Compound & Space group & System & Theory & Remark & Result \\
\hline
oxidative addition CoCl2(g) + CH3CH2I(g) → Co(C2H5)Cl2I(g) & - & - & transition-state theory with Eckart tunneling on PBE0-D3(BJ)//ωB97X-D3(BJ) & the same calculation in ωB97M-V missed its lab check on rates; needs a change of spin, so may be far slower; may be far slower at low pressure; backside and radical paths weren't searched & log₁₀(k_∞/cm³ molecule⁻¹ s⁻¹) at 100 °C for the quartet pathway -23.4; log₁₀(k_∞/cm³ molecule⁻¹ s⁻¹) at 200 °C for the quartet pathway -21.2; log₁₀(k_∞/cm³ molecule⁻¹ s⁻¹) at 300 °C for the quartet pathway -19.7; log₁₀(k_∞/cm³ molecule⁻¹ s⁻¹) at 400 °C for the quartet pathway -18.7 \\
reaction Ni(tmeda)Cl2* → NiCl2* + tmeda* on Al/Ni-terminated NiAl(110) precovered with 11.0 H per nm² & - & 1.64 nm² cell, tmeda: tetramethylethylenediamine & RPBE//rev-vdW-DF2 & only an estimate, as no saddle converged; may be bound too weakly, as this method favours another spin & activation barrier relative to the adsorbed reactant 0.58 eV \\
amorphous TiSi2O6 network & - & one N2 molecule, at one cell's bottleneck, in a ring of 3 Ti, 4 Si and 7 O atoms, centred 2.21 Å from the nearest atom of the undisturbed glass, closest contact N to O 2.49 Å & transition-state theory on r²SCAN+rVV10 & not checked against measurements; a learned potential made the glass; uncertain by an order of magnitude or more; a real film may be far more permeable & log10 of that cell's dilute-gas permeability in mol/(m s Pa) at 25 °C -35.9; log10 of that cell's dilute-gas permeability in mol/(m s Pa) at 200 °C -28.2; log10 of that cell's dilute-gas permeability in mol/(m s Pa) at 400 °C -24.2; log10 of that cell's dilute-gas permeability in mol/(m s Pa) at 900 °C -20.1 \\
ZrN & Fm-3m & free-standing 2.98 nm thick (100) film, 13 atomic layers, 300 K, current along [011] & r²SCAN & not checked against measurements & width-normalised ballistic conductance for a chemical potential shift of -0.2 eV 36.7 G₀/nm; width-normalised ballistic conductance for a chemical potential shift of -0.1 eV 38.2 G₀/nm; width-normalised ballistic conductance for a chemical potential shift of +0.1 eV 39.5 G₀/nm; width-normalised ballistic conductance for a chemical potential shift of +0.2 eV 41.1 G₀/nm \\
beta-Ga2O3 & C2/m & F on O's site next to Ti on Ga's site, charge +1, spin 1/2, on the O site with 3 Ga at a mean 1.91 Å and the Ga site with 6 O at a mean 2.00 Å, about C1 symmetry, nucleus: Ga with 5 O at 1.91 to 2.00 Å, 3.25 Å from the atom with the most spin & HSE & the isotropic part lacks core polarization & ⁶⁹Ga isotropic hyperfine coupling 38.3 MHz; anisotropic part (A∥ − a_iso)/2 of the ⁶⁹Ga hyperfine interaction 0.91 MHz \\
bare tetragonal SrTiO3(001), SrO-ended & - & ordered monolayer of the amine C12H27N (R-NH2 → RNH2*, R = dodecyl) & BEEF-vdW on rev-vdW-DF2 geometries & this kind of calculation missed its lab check & coverage Γ with the lowest energy per adsorbed molecule (3.3 or 4.95) 4.95 molecules/nm² \\
Cl-covered monoclinic HfO2(-111), 9.2 Cl atoms/nm² & - & reaction Hf* + 4 Cl* + PF3(g) → Hf vacancy + HfCl4(PF3)(g) at a top Hf atom (originally bonded to 4 O and 3 Cl), cell area 1.31 nm² & RPBE//r²SCAN+rVV10 & not checked against measurements; includes the strain of a crowded layer; may include a rearrangement of the surface & energy change of the overall reaction per etched atom -2.31 eV \\
half-monolayer O on Mo(110), (2×1) structure with O in threefold-coordinated hollow sites & - & one impact of a neutral 50 eV Ar atom, incident along the normal, on a line that passes 0.97 Å from Mo 0.1 Å below the top and 1.70 Å from Mo at the top, slab at 0 K, depths below the host's highest atom, negative above it & r²SCAN molecular dynamics & one trajectory, not a mean & E_kin of the projectile at 23 fs 18.46 eV; E_kin of the projectile at 32.4 fs 8.79 eV; E_kin of the projectile at 60 fs 4.96 eV; E_kin of the projectile at 73.2 fs 5.13 eV; E_kin of the projectile at 86.1 fs 5.29 eV; E_kin of the projectile at 111.7 fs 5.39 eV \\
gallium nitride (GaN) & #186 & In_Ga at a perfect a-type screw dislocation in the basal plane, Burgers vector 1/3⟨11-20⟩, line along ⟨11-20⟩, core structure: shuffle set, in the middle of a six-membered ring, one defect per 12.7 Å of line & r²SCAN & this method missed its lab check in Si & defect–dislocation binding energy at E_F = E_V + 0.16 eV, positive for attraction 0.81 eV; defect–dislocation binding energy at E_F = E_V + 2.15 eV, positive for attraction 0.81 eV \\
F⁻-induced cleavage of the Si-C bond of SiF3-C2H5 in water (cluster model of an as-deposited or plasma-treated low-k film) & - & explicit solvation by 3 further H2O, 1 mol dm⁻³ etchant, by an associative mechanism & r²SCAN-D4/SMD//B3LYP-D4 & this method missed its lab check; the change with temperature is unreliable & log10 of the reaction rate per bond in 1/s from the Eyring equation at 80 °C with 1 M etchant -4.8 \\
solid Ba(C5Me5)2(thf)2 & - & molecular crystal, space group C2/c, 4 formula units per primitive cell & PBE0-D4//rev-vdW-DF2 & the same calculation in rev-vdW-DF2 missed its lab check on differences between like compounds; melting and decomposition are ignored; this method overstates metal-organics' vapor pressures, on average over tenfold & log₁₀(P_sat/Pa) at 25 °C -6.9; log₁₀(P_sat/Pa) at 200 °C 3.1; log₁₀(P_sat/Pa) at 250 °C 4.7; log₁₀(P_sat/Pa) at 300 °C 6.0; subl. temp. (VP = 1 mmHg) 447 K \\
reaction HI* → H* + I* on Ru(0001) precovered with 1.9 (Cp) per nm² & - & A = 1.59 nm² & RPBE//rev-vdW-DF2 & - & activation barrier relative to the adsorbed reactant 0.17 eV; reverse activation barrier from the separately adsorbed products 2.43 eV \\
α-cristobalite SiO2(101) with 4.9 single silanols per nm² & - & band of the C-H stretch of CH3 bonded to N (the lower in wavenumber of 2 such; 4 modes per cell) at the reacting site after the step O-SiMe3* + Sn(NMe2)4 → O-Sn(NMe2)3* + SiMe3(NMe2) (earlier: SiMe3(NMe2) binds at O-H and loses NMe2 as HNMe2), 1.6 nm² cell & rev-vdW-DF2 & the product may have lower forms & d_avg of the bonds involved in the stretching mode 1.110 Å \\
Si on the Al site at the metastable θ-CuAl2(001) (Al-terminated)‖WC-type TaN(0001) (N-terminated) coincidence interface & - & solute on the most open Al site, one per 1.08 nm², 3:15 cell match, 15° rotation, TaN strain 0.1% and -3.7% & r²SCAN & not checked against measurements; an idealized interface, with no sites tried inside the TaN; the clean interface may be only metastable; a lower structure may exist & segregation energy relative to a substitutional site in bulk CuAl2 (negative = favorable segregation) 0.01 eV \\
amorphous mixed oxide of indium, gallium and zinc in the atomic proportions 1:1:2 & - & O atom (neighbours Zn at 1.92 Å (which has 4 O), Zn at 2.01 Å (3 O), Zn at 2.07 Å (4 O), Zn at 2.13 Å (4 O); 2.49 Å from the defect) at an O vacancy (charge 0; the missing O was bonded to 1 In and 3 Zn; nearest metals In at 1.6 Å, Zn at 1.8 Å, Zn at 2.3 Å, Zn at 2.4 Å and Ga at 3.6 Å) & r²SCAN with a full core hole & such values missed their lab check; a learned potential made the glass & O K-edge XAS onset shift vs. the same atom in the defect-free structure -0.01 eV; defect-induced shift of the same atom's O K-edge absorption centroid -0.35 eV \\
Co(CH2CHCH2)(CO)3* on Si-terminated CoSi2(111) precovered with 16.1 Si*/nm² & - & A = 1.49 nm² & r²SCAN+rVV10//rev-vdW-DF2 & the same calculation in rev-vdW-DF2 missed its lab check on clean surfaces; it binds differently on the clean surface & adsorption energy penalty vs. the clean surface (positive = weaker binding) -0.60 eV \\
amorphous mixed oxide of indium, gallium and zinc in the atomic proportions 2:1:3 & - & In atom (with a share of the trapped electrons; neighbours O at 2.07, 2.21, 2.27 and 2.46 Å; nearest metal Zn at 2.55 Å; 1.76 Å from the defect) at an O vacancy (charge 0; the missing O was bonded to 1 In and 2 Zn; nearest metals Zn at 1.2 Å, In at 1.8 Å, Zn at 2.5 Å, Zn at 3.3 Å and Zn at 3.3 Å) & LAK on r²SCAN geometries & such values missed their lab check, which had only other elements; a learned potential made the glass; the sign means little, as η is near 1 & nuclear quadrupole interaction constant C_Q(¹¹⁵In) 390 MHz; EFG asymmetry parameter η 0.92 \\
N on O's site near the interface of amorphous HfO2 on amorphous InGa3Zn2O8 & - & 2.3 Å into the amorphous InGa3Zn2O8 from interface 1, at a site bonded to 2 Ga + 1 In & HSE & one site in one model; includes a wider rearrangement of the stack; not converged with the cell's size; its depth differs with its charge; this method missed its lab check & defect effective U parameter centered on charge state +4 1.37 eV; defect effective U parameter centered on charge state +3 0.11 eV \\
Cl occupying the oxygen site in a-InGaZnO4 & - & threefold O site in the pristine host, with Ga at 1.86 Å, Zn at 1.97 Å and In at 2.21 Å & DD-PBE0 & a learned potential made the glass; not checked against measurements; one site in one model; includes a lasting rearrangement of the glass & ΔE for filling V_O with ½Cl2 (q = 0 → +1, E_F = E_CBM, negative if favorable) -1.60 eV; ΔE for filling V_O with ½Cl2 (q = +2 → +1, E_F = E_CBM, negative if favorable) -2.55 eV \\
gaseous LaCl2(SH) & - & name: dichloro(sulfanyl)lanthanum & binary-encounter-Bethe (BEB) theory on G0W0 levels//ωB97X-D3(BJ) & not checked against measurements & maximum total electron-impact ionization cross section 17.0 Å²; electron energy E_max at peak ionization cross section 64 eV \\
4H-SiC(0001) with 1 ML H (one per top Si) & - & reaction Si-H* + SiH3(NiPr2) → Si-SiH3* + HNiPr2 (ligand exchange on a hydrogen-ended surface), simulation cell of area 0.98 nm² & HSE06-D3(BJ)//r²SCAN+rVV10 & on the hexagonally stacked one of this polytype's two terraces & calculated band gap of the thin slab before the reaction step (surface states included) 3.44 eV; vacuum-referenced highest occupied level of the unreacted slab -6.52 eV; pre-reaction slab LUMO (vs. vacuum) -3.08 eV; calculated electronic gap of the thin slab model with its surface states following the reaction and release of any volatile product 3.44 eV; highest occupied level of the slab relative to the vacuum level after the reaction and removal of any gaseous product -6.50 eV; E_LUMO of the reacted slab vs. vacuum (any gas-phase product removed) -3.06 eV \\
SiCl3I/Mo5Si3(110) (Si-terminated) & - & - & r²SCAN+rVV10//rev-vdW-DF2 & the same calculation in rev-vdW-DF2 missed its lab check on binding energies & ΔG_ads (harmonic approximation, 200 °C, 10 Pa) 0.62 eV; ΔG_ads (harmonic approximation, 300 °C, 10 Pa) 0.87 eV; ΔG_ads (harmonic approximation, 400 °C, 10 Pa) 1.11 eV \\
wurtzite zinc oxide & - & Ru_Zn, defects of charge +2 at 1×10²⁰ cm⁻³, no scattering by free electrons or holes, mean over crystal directions & r²SCAN + T-matrix and Boltzmann transport & this method missed its lab check on dopants that give free carriers; the defect's scattering is probably a little low & lattice thermal conductivity (LTC) at T = 200 K 37.5 W m⁻¹ K⁻¹; lattice thermal conductivity (LTC) at T = 400 K 21.1 W m⁻¹ K⁻¹; lattice thermal conductivity (LTC) at T = 600 K 14.4 W m⁻¹ K⁻¹ \\
amorphous mixed oxide of indium, gallium and zinc in the atomic proportions 1:4:1 & - & O atom (bonded to 1 In and 2 Ga; 2.97 Å from the defect) at an O vacancy holding two H (charge +2; as one H on metal and a hydroxyl; the missing O was bonded to 2 Ga and 1 Zn; nearest metals Ga at 1.9 Å, Ga at 2.2 Å, Zn at 2.6 Å, Ga at 3.0 Å and Ga at 3.6 Å) & LAK on r²SCAN geometries & such values missed their lab check; a learned potential made the glass & ¹⁷O quadrupolar coupling constant C_Q 5.11 MHz \\